Calculations on As substituting for Se in 2H-WSe2 (P63/mmc) (1 in 16) with r2SCAN meta-GGA (remark: doubtful: it includes the strain energy of another functional's geometry) yield a substitution energy of 1.61 eV.